Calculated properties

## CaHf3Pd12 [P4/mmm, tetragonal], neutral vacant hafnium site (VHf) (site 1 of 2), supercell size: 32 atoms
PBEsol results
density of states N(E) averaged over approximately E_F ± 0.4 eV: 0.661 states/eV per atom

## Cu2STe [I-42d, tetragonal]
r2SCAN results
density of states N(E) averaged over approximately E_F ± 0.2 eV: 0.677 states/eV per atom

## In3N2As [Cm, monoclinic], neutral vacant indium site (VIn) (site 6 of 6), vs. pure elements, 36 atoms/cell
PET-OMAD-S (machine-learned potential) results
energy of formation: 1.36 eV

## Ir2AuZn3 [Cmmm, orthorhombic], neutral vacant iridium site (VIr), supercell size: 24 atoms
r2SCAN+SOC results
density of states N(E) averaged over approximately E_F ± 0.4 eV: 0.295 states/eV per atom

## Pu2Ir3Rh3B4 [P6/mmm, hexagonal], scandium dopant on a plutonium site (ScPu) (next to 6 B, 2 Pu and 12 Rh), site fraction 1/4
rVV10 results
density of states N(E) averaged over approximately E_F ± 0.4 eV: 0.939 states/eV per atom
spin polarization near the Fermi level: 60.65 %
total spin magnetic moment of the cell: 15.84 μB
largest local magnetic moment (spin contribution): 4.844 μB

## Zn2CdO3 [Cmc21, orthorhombic], (110)-oriented surface, 10.1 Å slab
r2SCAN results
electron affinity χ: 4.71 eV

## CsAuS [Cmcm, orthorhombic]
r2SCAN results
volume per atom: 34.0 Å3/atom

## CsRbSn2O3 [R-3m, rhombohedral]
CAM-B3LYP results
calculated maximum gap around the Fermi energy: 4.947 eV
calculated highest occupied to lowest unoccupied eigenvalue gap: 4.947 eV

## Co2PtPd [P4/mmm], (110) surface, 3.7 Å film
PBEsol results
WF: 5.12 eV

## TiNbCN [P-6m2, hexagonal], phosphorus dopant on a carbon site (PC) (next to 5 Nb), 8.33% P doping
BLYP results
density of states N(E) averaged over approximately E_F ± 0.4 eV: 0.498 states/eV per atom

## Ca4Sb2S [I-42d, tetragonal], neutral native calcium interstitial (Ca_i), supercell size: 28 atoms
r2SCAN+D3(BJ)-ATM results
remark: doubtful: the moment doesn't fit the electron count, so bands are partly filled on this k-mesh
calculated maximum gap around the Fermi energy: 1.093 eV
calculated highest occupied to lowest unoccupied eigenvalue gap: 0.000 eV

## Rb3Mn2Br7 [I4/mmm, tetragonal]
LDA results
remark: not the ground state
volume per atom: 29.6 Å3/atom

## SrMg2Ir2, (100) film, about 11 Å thick (on the ordered crystal's own axes), with Ru for the outermost Ir
PBEsol results
average nearest-neighbor distance: 2.630 Å
geometric thickness (center to center of the outermost atoms): 8.712 Å
substituent–host nearest-neighbor distance in the film: 2.621 Å

## Ta3W2Mo [Cmmm, orthorhombic], silver dopant on a molybdenum site (AgMo), 25% Ag doping
rev-vdW-DF2 results
density of states N(E) averaged over approximately E_F ± 0.4 eV: 0.678 states/eV per atom

## BeZnS2 [I-42d, tetragonal], copper dopant on a zinc site (CuZn), site fraction 1/8
DD-r2SCANH results
remark: doubtful
total spin magnetic moment of the cell: 0.999 μB

## HfZrCTe [P63mc, hexagonal], neutral hydrogen interstitial (H_i), vs. pure elements, 32 atoms/cell
r2SCAN+SOC results
energy of formation: 0.91 eV

## FrYO2 [P63/mmc, hexagonal]
PET-MAD-S 1.6 (machine-learned potential) results
bulk modulus K: 92 GPa

## cubic AlAs, (110)-oriented surface, 8.0 Å slab
r2SCAN results
electron affinity χ: 4.14 eV
experimental value: AlAs (F-43m): electron affinity = 3.5 eV (300 K)

## ZrTi3C2S2 [P3m1, trigonal], neutral carbon-on-sulfur antisite (CS) (next to 6 Ti), supercell size: 32 atoms
revTPSS results
density of states N(E) averaged over approximately E_F ± 0.4 eV: 0.315 states/eV per atom

## AgGa2Al3 [C2/m, monoclinic], (010)-oriented surface, 13.0 Å slab
HSE06 results
calculated energy gap: 0.00 eV

## Y2Al3Si2 [C2/m, monoclinic], (100)-oriented surface, 5.0 Å slab
HISS results
calculated energy gap: 0.00 eV

## W4MoS10 [R3m, rhombohedral], phosphorus dopant on a sulfur site (PS) (site 5 of 10), site fraction 1/30
r2SCAN+D3(BJ) results
substitution energy: 1.89 eV

## Hf3TiSe6Te2 [P2/m, monoclinic]
r2SCAN+D3(BJ) results
cell parameter a: 6.500 Å
b lattice parameter: 3.746 Å
c: 12.71 Å

## Zr3NO [R-3, rhombohedral], (0001)-oriented surface, 10.4 Å slab
r2SCAN results
calculated energy gap: 0.00 eV